First-principles data

Au3NbTe4 [P-43m], substitutional Mg impurity at the Au site (Mg_Au), 1/12 substitution by r²SCAN -> substitution energy -0.32 eV